Calculated properties

At the PBE level, the (10-10) surface of trigonal B6N3As2P [P31m] (4.5 Å slab) shows a mean NN distance of 1.618 Å, a distance between the top and bottom atomic planes of the slab of 3.782 Å and a shortest interatomic distance of 1.436 Å.
At the PBE level, the (11-20) surface of InGaSb2 [P3m1] (4.5 Å film) shows an electron affinity of 3.51 eV.
At the PBEsol level, Bi_{Ge} in orthorhombic ordered Ge0.5Si0.5O2 [Cmmm] (1 out of 4) shows a computed E_LUMO − E_HOMO of 0.000 eV.
At the PBEsol level, Cl_{Se} in orthorhombic Cu3SSe2 [Cmcm] (1 out of 12) (remark: doubtful: it includes the strain energy of another functional's geometry) shows a substitutional energy of -0.23 eV.
According to PBE, the (100) surface of orthorhombic TaRe [Cmmm] (9.4 Å slab) has a workfunction of 3.99 eV.
At the PBE level, the (110) surface of TaRe2 [I4/mmm] (8.9 Å film) (remark: doubtful: it includes the strain energy of another functional's geometry) shows a surface energy per unit area of 2.79 J m⁻².
According to PBE, Sc_{Mg} in rhombohedral MgO2 (magnesium dioxide) [R-3m] (1 out of 8) (remark: doubtful) has a total magnetic moment per cell of 0.250 Bohr magnetons and a maximum site-projected spin moment of 0.047 Bohr magnetons.
According to r²SCAN+D3(BJ)-ATM, the (100) surface of tetragonal ordered SrZr0.5Ti0.5O3 [I4/m] (5.6 Å slab) has an ionisation energy of 5.65 eV.
At the r²SCAN level, F_{O} in scheelite hafnium germanate (1 out of 16) shows a computed maximum bandgap in the neighbourhood of the Fermi energy of 3.512 eV and a computed E_LUMO − E_HOMO of 0.000 eV.
At the PBE level, Si substituting for As (site 1 of 2) in Na2LiGaAs2 [Cmce] (1 in 8) shows a lattice parameter along the a axis of 12.14 Å, a cell parameter along the b axis of 14.28 Å, a unit cell dimension c of 5.907 Å, an avg. dopant–NN distance (4 neighbors) of 2.616 Å and a volumetric strain based on volume per atom of 0.127 %.
According to r²SCAN, a thin (111)-oriented layer of AuGa2 (around 7 angstroms thick, outermost gallium swapped out for aluminum) has a DOS near EF (about ±0.2 eV) of 0.401 states/eV per atom.
According to HSE06, cubic PtSnSe [P213] has a computed VBM–CBM gap of 0.82 eV.
According to PBEsol, orthorhombic ordered Al0.5In0.25Ga0.25Te [I222] (remark: doubtful: the cell and its end members may not have kept one structure) has a mixing enthalpy with respect to I-42m In3GaTe4 and I-42m Al3GaTe4 of -42.58 meV atom⁻¹.
According to PBEsol, NaMnSb [P4/nmm] (remark: not the ground state) has a DOS near EF (about ±0.2 eV) of 0.656 states/eV per atom, a spin polarization near the Fermi level of -19.49 % and a maximum site-projected spin moment of 3.469 Bohr magnetons. Experimentally, it has an ordered moment of 4.08 μB (PbFCl type, for Mn, extrapolated to 0 K).
According to PBEsol, Pb_{Si} in hexagonal LaCuSi [P63/mmc] (1 out of 8) has a lattice parameter along the a axis of 4.248 Å, a unit cell dimension c of 8.170 Å, an avg. dopant–NN distance (3 neighbors) of 2.629 Å and a volumetric strain based on volume per atom of 2.674 %.
According to PET-OMAD-S (machine-learned potential), monoclinic HfInC2 [P2/m] has a B0 of 183 GPa.